Relaxed structures from a DFT study of the Si vacancy at the C core of the 90° Shockley partial in SiC (F-43m)

They can include metastable forms and reference structures, such as a clean host or a free molecule. Learned potentials proposed many of the starting structures, and made any amorphous part.

The defect in the perfect supercell (C288Si287, charge +1, net moment 1 μB), relaxed in r2SCAN:
575
Lattice="16.0065 -15.0911 0 16.0065 15.0911 0 0 0 12.3218" pbc="T T T"
Si 23.152 -4.993 0.018
C 23.098 -3.129 0.006
Si 24.874 -2.558 0.019
Si 19.555 -2.511 -0.001
Si 21.334 0.005 0
C 16.007 1.885 -0.001
Si 17.785 2.515 -0.001
C 12.454 4.405 0
C 17.788 4.401 0
Si 14.236 5.024 0.003
Si 19.566 5.031 -0.001
C 14.24 6.91 0.01
C 19.567 6.917 -0.001
Si 10.683 7.533 0.011
Si 16.017 7.541 0.003
C 16.007 9.428 0
Si 12.466 10.054 0.011
C 10.78 9.356 0.207
Si 15.118 -12.579 1.536
C 15.121 -10.693 1.536
C 20.458 -10.685 1.536
Si 11.563 -10.067 1.536
Si 16.9 -10.061 1.536
C 11.563 -8.18 1.536
C 16.903 -8.175 1.535
C 22.24 -8.166 1.536
Si 8.007 -7.547 1.537
Si 13.341 -7.549 1.536
Si 18.682 -7.544 1.534
Si 24.015 -7.535 1.54
C 8.005 -5.66 1.537
C 13.339 -5.662 1.536
C 18.684 -5.657 1.533
Si 9.783 -5.031 1.537
Si 15.116 -5.032 1.537
Si 20.462 -5.024 1.536
C 4.444 -3.143 1.536
C 9.78 -3.143 1.536
C 15.115 -3.146 1.537
C 20.447 -3.14 1.539
Si 6.224 -2.513 1.536
Si 11.558 -2.515 1.536
Si 16.891 -2.516 1.537
Si 22.216 -2.505 1.548
Si 27.559 -2.524 1.54
C 0.885 -0.631 1.535
C 6.223 -0.625 1.536
C 11.558 -0.626 1.536
C 16.893 -0.63 1.538
C 22.225 -0.626 1.539
C 27.563 -0.641 1.536
Si 2.666 0.001 1.536
Si 8.002 0.004 1.536
Si 13.337 -0.001 1.538
Si 18.669 0.002 1.538
Si 24.007 -0.013 1.536
Si 29.342 -0.006 1.537
C 2.668 1.887 1.536
C 8.003 1.893 1.535
C 13.339 1.888 1.539
C 18.674 1.887 1.538
C 24.011 1.875 1.534
C 29.345 1.878 1.536
Si 4.447 2.518 1.536
Si 9.78 2.521 1.535
Si 15.119 2.512 1.54
Si 20.451 2.517 1.538
Si 25.789 2.505 1.534
C 9.782 4.414 1.533
C 15.121 4.399 1.542
C 20.455 4.402 1.538
C 25.791 4.392 1.535
Si 6.228 5.037 1.537
Si 11.566 5.023 1.546
Si 16.9 5.029 1.54
Si 22.234 5.03 1.537
C 16.901 6.915 1.542
C 22.235 6.916 1.538
Si 13.348 7.54 1.549
Si 18.68 7.546 1.54
C 18.674 9.432 1.539
Si 15.127 10.059 1.546
Si 20.455 10.062 1.538
C 15.107 11.943 1.532
Si 16.891 12.576 1.535
C 24.015 -5.65 1.552
Si 25.788 -5.03 1.594
C 25.782 -3.153 1.552
C 11.571 6.905 1.559
C 13.354 9.426 1.558
C 16.007 -13.207 3.076
Si 17.786 -12.576 3.077
C 12.452 -10.695 3.076
C 17.788 -10.69 3.076
Si 14.231 -10.064 3.076
Si 19.566 -10.059 3.077
C 8.896 -8.178 3.076
C 14.232 -8.177 3.076
C 19.569 -8.172 3.076
Si 10.674 -7.549 3.076
Si 16.01 -7.547 3.075
Si 21.345 -7.542 3.077
C 10.672 -5.661 3.077
C 16.009 -5.661 3.075
C 21.345 -5.655 3.08
Si 7.116 -5.03 3.077
Si 12.449 -5.032 3.076
Si 17.786 -5.03 3.075
Si 23.119 -5.024 3.09
C 28.452 -3.15 3.078
C 7.113 -3.143 3.077
C 12.447 -3.145 3.077
C 17.781 -3.144 3.077
C 23.114 -3.14 3.081
Si 3.555 -2.514 3.076
Si 8.891 -2.514 3.077
Si 14.225 -2.517 3.077
Si 19.555 -2.512 3.078
Si 24.892 -2.517 3.09
C 3.555 -0.628 3.076
C 8.891 -0.626 3.076
C 14.226 -0.63 3.077
C 19.559 -0.627 3.077
C 24.897 -0.634 3.08
C 30.232 -0.634 3.077
Si -0.001 -0.002 3.077
Si 5.334 0.002 3.076
Si 10.669 0.002 3.076
Si 16.004 -0.002 3.077
Si 21.336 0.005 3.078
Si 26.676 -0.005 3.078
C 5.336 1.889 3.076
C 10.67 1.892 3.076
C 16.007 1.884 3.078
C 21.341 1.888 3.077
C 26.678 1.88 3.076
Si 7.114 2.518 3.077
Si 12.45 2.513 3.081
Si 17.785 2.515 3.078
Si 23.121 2.512 3.075
Si 28.457 2.511 3.077
C 7.116 4.407 3.077
C 12.453 4.401 3.086
C 17.789 4.401 3.079
C 23.123 4.398 3.076
Si 8.894 5.035 3.078
Si 14.233 5.026 3.083
Si 19.567 5.032 3.078
Si 24.902 5.026 3.076
C 8.896 6.923 3.078
C 14.234 6.913 3.087
C 19.568 6.917 3.078
Si 10.676 7.545 3.098
Si 16.013 7.543 3.083
Si 21.347 7.546 3.078
C 10.674 9.43 3.147
C 16.01 9.43 3.086
C 21.344 9.432 3.077
Si 12.452 10.056 3.098
Si 17.789 10.061 3.081
C 17.781 11.947 3.076
Si 14.225 12.573 3.078
Si 15.118 -12.578 4.617
C 15.12 -10.693 4.617
C 20.455 -10.687 4.617
Si 11.563 -10.064 4.617
Si 16.898 -10.062 4.617
C 11.563 -8.178 4.617
C 16.899 -8.176 4.617
C 22.235 -8.17 4.618
Si 8.007 -7.547 4.617
Si 13.341 -7.548 4.617
Si 18.675 -7.545 4.616
C 8.005 -5.66 4.617
C 13.34 -5.661 4.617
C 18.674 -5.659 4.617
C 24.009 -5.656 4.631
Si 9.783 -5.031 4.617
Si 15.117 -5.032 4.616
Si 20.447 -5.026 4.616
C 4.444 -3.143 4.617
C 9.78 -3.143 4.617
C 15.114 -3.146 4.616
C 20.446 -3.141 4.617
C 25.785 -3.145 4.631
Si 6.224 -2.514 4.617
Si 11.558 -2.515 4.617
Si 16.889 -2.516 4.616
Si 22.22 -2.508 4.617
Si 27.565 -2.519 4.62
C 0.887 -0.631 4.617
C 6.223 -0.627 4.617
C 11.558 -0.627 4.617
C 16.892 -0.63 4.617
C 22.226 -0.625 4.617
C 27.565 -0.634 4.618
Si 2.667 0 4.617
Si 8.002 0.002 4.617
Si 13.338 -0.003 4.618
Si 18.668 0.003 4.616
Si 24.004 0.003 4.616
Si 29.345 -0.003 4.617
C 2.668 1.886 4.617
C 8.003 1.89 4.617
C 13.34 1.884 4.619
C 18.674 1.888 4.617
C 24.009 1.886 4.617
C 29.346 1.881 4.617
Si 4.447 2.516 4.617
Si 9.782 2.518 4.617
Si 15.12 2.51 4.618
Si 20.451 2.52 4.616
Si 25.789 2.512 4.617
C 9.784 4.407 4.618
C 15.124 4.396 4.618
C 20.455 4.404 4.617
C 25.791 4.397 4.617
Si 6.226 5.033 4.617
Si 11.563 5.032 4.626
Si 16.902 5.027 4.619
Si 22.234 5.03 4.617
C 11.563 6.923 4.638
C 16.905 6.914 4.618
C 22.235 6.916 4.617
Si 8.005 7.549 4.62
Si 13.345 7.542 4.626
Si 18.682 7.545 4.618
C 13.335 9.428 4.638
C 18.678 9.432 4.619
Si 15.118 10.058 4.626
Si 20.457 10.061 4.618
C 15.114 11.943 4.618
Si 16.895 12.575 4.617
Si 25.784 -5.027 4.696
C 16.007 -13.208 6.157
Si 17.786 -12.577 6.157
C 12.452 -10.695 6.158
C 17.788 -10.69 6.158
Si 14.23 -10.064 6.157
Si 19.566 -10.06 6.157
C 8.895 -8.177 6.158
C 14.23 -8.178 6.158
C 19.567 -8.172 6.158
Si 10.674 -7.548 6.158
Si 16.008 -7.548 6.157
Si 21.342 -7.541 6.156
C 10.672 -5.661 6.157
C 16.006 -5.661 6.157
C 21.337 -5.654 6.159
Si 7.117 -5.03 6.158
Si 12.45 -5.032 6.157
Si 17.78 -5.03 6.155
Si 23.111 -5.022 6.152
C 28.452 -3.152 6.161
C 7.113 -3.142 6.158
C 12.448 -3.145 6.157
C 17.777 -3.144 6.155
C 23.111 -3.138 6.157
Si 3.557 -2.514 6.158
Si 8.892 -2.514 6.158
Si 14.225 -2.517 6.157
Si 19.549 -2.51 6.152
Si 24.888 -2.51 6.152
C 3.555 -0.628 6.158
C 8.891 -0.625 6.158
C 14.226 -0.631 6.158
C 19.557 -0.625 6.155
C 24.892 -0.627 6.159
C 30.232 -0.636 6.158
Si 5.335 0.002 6.157
Si 10.67 0.001 6.158
Si 16.004 -0.002 6.158
Si 21.331 0.01 6.152
Si 26.674 -0.003 6.157
C 5.336 1.89 6.157
C 10.672 1.89 6.158
C 16.008 1.884 6.159
C 21.339 1.892 6.156
C 26.677 1.881 6.158
Si 7.115 2.519 6.157
Si 12.453 2.51 6.159
Si 17.785 2.515 6.158
Si 23.118 2.518 6.156
Si 28.457 2.511 6.157
C 7.118 4.408 6.158
C 12.458 4.398 6.159
C 17.789 4.401 6.159
C 23.122 4.401 6.158
Si 8.896 5.035 6.157
Si 14.239 5.02 6.157
Si 19.567 5.031 6.158
Si 24.902 5.028 6.158
C 8.898 6.923 6.161
C 14.247 6.904 6.153
C 19.568 6.917 6.159
Si 16.021 7.539 6.157
Si 21.347 7.546 6.158
Si 10.674 7.559 6.182
C 16.014 9.426 6.159
C 21.345 9.432 6.158
Si 12.439 10.054 6.182
Si 17.792 10.06 6.158
C 17.783 11.945 6.158
Si 14.225 12.571 6.156
Si 16.005 15.088 6.157
C 10.653 9.445 6.289
Si 15.117 -12.581 7.697
C 15.119 -10.695 7.698
C 20.459 -10.685 7.698
Si 11.562 -10.065 7.698
Si 16.898 -10.063 7.698
C 11.562 -8.179 7.698
C 16.899 -8.176 7.698
C 22.239 -8.166 7.699
Si 8.007 -7.546 7.698
Si 13.34 -7.549 7.698
Si 18.676 -7.545 7.697
Si 24.012 -7.532 7.686
C 8.005 -5.659 7.698
C 13.339 -5.662 7.698
C 18.67 -5.658 7.698
C 23.978 -5.657 7.703
Si 9.783 -5.031 7.698
Si 15.116 -5.033 7.698
Si 20.439 -5.02 7.69
C 4.446 -3.142 7.698
C 9.781 -3.143 7.698
C 15.114 -3.146 7.698
C 20.435 -3.137 7.691
C 25.776 -3.116 7.704
Si 6.225 -2.513 7.698
Si 11.559 -2.516 7.698
Si 16.89 -2.516 7.697
Si 22.199 -2.493 7.679
Si 27.555 -2.522 7.686
C 0.884 -0.634 7.698
C 6.225 -0.624 7.698
C 11.559 -0.627 7.698
C 16.893 -0.63 7.698
C 22.218 -0.616 7.691
C 27.562 -0.64 7.699
Si 2.666 0 7.698
Si 8.003 0.004 7.698
Si 13.338 -0.003 7.699
Si 18.669 0.002 7.697
Si 23.995 0.008 7.69
Si 29.341 -0.008 7.695
C 2.668 1.886 7.698
C 8.006 1.895 7.698
C 13.341 1.885 7.699
C 18.674 1.887 7.699
C 24.007 1.888 7.699
C 29.344 1.877 7.698
Si 4.448 2.519 7.697
Si 9.784 2.519 7.698
Si 15.12 2.51 7.699
Si 20.451 2.519 7.698
Si 25.788 2.511 7.698
C 9.792 4.414 7.697
C 15.123 4.397 7.7
C 20.454 4.403 7.699
C 25.79 4.396 7.699
Si 6.229 5.038 7.695
Si 11.575 5.018 7.699
Si 16.902 5.027 7.7
Si 22.233 5.031 7.699
C 11.597 6.906 7.692
C 16.904 6.914 7.7
C 22.235 6.916 7.699
Si 13.374 7.521 7.689
Si 18.682 7.545 7.699
C 13.362 9.402 7.691
C 18.678 9.432 7.7
Si 15.135 10.052 7.699
Si 20.457 10.062 7.699
C 15.111 11.934 7.697
Si 16.895 12.572 7.698
Si 25.707 -4.973 7.92
C 16.001 -13.216 9.238
Si 17.784 -12.579 9.238
C 12.45 -10.699 9.238
C 17.789 -10.691 9.238
Si 14.229 -10.067 9.238
Si 19.569 -10.056 9.237
C 8.895 -8.177 9.239
C 14.23 -8.18 9.238
C 19.572 -8.168 9.238
Si 10.673 -7.548 9.238
Si 16.008 -7.548 9.238
Si 21.348 -7.533 9.234
C 10.672 -5.661 9.238
C 16.006 -5.662 9.239
C 21.327 -5.648 9.242
Si 7.116 -5.03 9.239
Si 12.449 -5.032 9.238
Si 17.782 -5.03 9.24
Si 23.074 -4.993 9.188
C 28.407 -3.223 9.222
C 7.114 -3.142 9.238
C 12.448 -3.145 9.238
C 17.779 -3.144 9.238
C 23.079 -3.115 9.212
Si 3.558 -2.513 9.239
Si 8.892 -2.513 9.238
Si 14.225 -2.517 9.239
Si 19.552 -2.51 9.237
Si 24.847 -2.485 9.188
C 30.215 -0.659 9.236
C 3.557 -0.625 9.238
C 8.892 -0.625 9.238
C 14.227 -0.63 9.239
C 19.558 -0.626 9.238
C 24.883 -0.621 9.243
Si 5.338 0.007 9.238
Si 10.671 0.001 9.239
Si 16.005 -0.002 9.239
Si 21.332 0.007 9.237
Si 26.668 -0.012 9.234
C 5.343 1.899 9.238
C 10.673 1.892 9.239
C 16.007 1.884 9.24
C 21.339 1.89 9.239
C 26.674 1.873 9.239
Si 7.123 2.53 9.238
Si 12.454 2.511 9.24
Si 17.785 2.515 9.24
Si 23.118 2.516 9.24
Si 28.453 2.505 9.237
C 7.135 4.432 9.236
C 12.458 4.4 9.242
C 17.788 4.401 9.241
C 23.122 4.4 9.24
Si 14.24 5.021 9.242
Si 19.567 5.031 9.24
Si 24.901 5.027 9.239
Si 8.92 5.055 9.235
C 14.242 6.909 9.244
C 19.568 6.917 9.24
C 8.95 6.99 9.223
Si 16.02 7.539 9.242
Si 21.346 7.546 9.239
Si 10.767 7.552 9.223
C 16.013 9.426 9.242
C 21.344 9.433 9.239
Si 12.477 9.968 9.223
Si 17.793 10.059 9.24
C 17.783 11.946 9.239
Si 14.216 12.542 9.235
Si 15.998 15.078 9.238
C 25.238 -4.642 10.232
Si 24.074 -7.471 10.749
C 24.137 -5.49 10.746
C 25.671 -3.322 10.746
Si 27.518 -2.601 10.748
Si 15.111 -12.59 10.777
C 15.116 -10.701 10.777
C 20.472 -10.668 10.776
Si 11.562 -10.067 10.778
Si 16.897 -10.065 10.778
C 11.562 -8.18 10.778
C 16.9 -8.177 10.778
C 22.282 -8.115 10.768
Si 8.006 -7.547 10.779
Si 13.34 -7.55 10.778
Si 18.678 -7.544 10.778
C 8.005 -5.66 10.779
C 13.339 -5.662 10.778
C 18.675 -5.657 10.781
Si 9.783 -5.031 10.778
Si 15.116 -5.032 10.779
Si 20.447 -5.021 10.785
C 4.446 -3.142 10.778
C 9.781 -3.143 10.778
C 15.115 -3.146 10.779
C 20.443 -3.139 10.779
Si 6.225 -2.512 10.778
Si 11.559 -2.516 10.778
Si 16.89 -2.515 10.779
Si 22.21 -2.501 10.777
C 27.529 -0.698 10.768
C 0.884 -0.633 10.777
C 6.225 -0.623 10.778
C 11.559 -0.627 10.779
C 16.893 -0.63 10.78
C 22.222 -0.623 10.779
Si 2.668 0.003 10.778
Si 8.004 0.005 10.778
Si 13.338 -0.002 10.78
Si 18.669 0.002 10.78
Si 23.998 0 10.785
Si 29.325 -0.035 10.776
C 2.672 1.892 10.777
C 8.006 1.897 10.778
C 13.34 1.885 10.781
C 18.674 1.887 10.78
C 24.007 1.882 10.781
C 29.333 1.858 10.776
Si 4.454 2.527 10.777
Si 9.784 2.522 10.778
Si 15.12 2.511 10.781
Si 20.451 2.518 10.78
Si 25.787 2.507 10.779
C 9.79 4.419 10.777
C 15.123 4.398 10.783
C 20.454 4.402 10.78
C 25.79 4.393 10.778
Si 11.571 5.026 10.778
Si 16.902 5.027 10.782
Si 22.233 5.03 10.78
Si 6.249 5.062 10.776
C 11.583 6.928 10.789
C 16.902 6.914 10.783
C 22.234 6.916 10.78
Si 13.366 7.527 10.794
Si 18.681 7.545 10.781
C 13.337 9.408 10.788
C 18.677 9.432 10.781
Si 15.127 10.053 10.778
Si 20.457 10.062 10.78
C 15.106 11.935 10.777
Si 16.893 12.573 10.777
C 16.005 -13.21 12.317
Si 17.786 -12.575 12.317
C 12.45 -10.701 12.317
C 17.792 -10.688 12.317
Si 14.229 -10.068 12.318
Si 19.572 -10.054 12.317
C 8.895 -8.178 12.319
C 14.231 -8.18 12.318
C 19.581 -8.166 12.314
Si 10.673 -7.549 12.318
Si 16.009 -7.548 12.318
Si 21.362 -7.529 12.316
C 10.672 -5.661 12.318
C 16.007 -5.661 12.319
C 21.373 -5.645 12.308
Si 7.116 -5.03 12.319
Si 12.449 -5.032 12.318
Si 17.783 -5.03 12.32
C 28.425 -3.162 12.305
C 7.113 -3.142 12.318
C 12.448 -3.145 12.319
C 17.781 -3.144 12.319
Si 3.556 -2.513 12.318
Si 8.892 -2.513 12.318
Si 14.225 -2.517 12.319
C 24.896 -0.664 12.308
C 3.555 -0.626 12.318
C 8.891 -0.624 12.318
C 14.226 -0.63 12.32
C 19.559 -0.627 12.32
C 30.224 -0.641 12.316
Si 5.335 0.005 12.318
Si 10.67 0.002 12.318
Si 16.004 -0.002 12.32
Si 26.669 -0.026 12.316
C 5.338 1.894 12.317
C 10.671 1.893 12.318
C 21.34 1.888 12.32
C 26.676 1.864 12.314
Si 7.116 2.525 12.317
Si 12.451 2.514 12.32
Si 23.119 2.514 12.32
Si 28.453 2.502 12.317
C 7.121 4.418 12.316
C 23.122 4.399 12.32
Si 8.893 5.048 12.312
Si 24.901 5.026 12.318
C 8.899 6.953 12.305
Si 21.346 7.546 12.32
C 21.344 9.433 12.32
Si 17.789 10.06 12.32
C 17.781 11.946 12.318
Si 14.213 12.569 12.312
Si 16.001 15.087 12.317
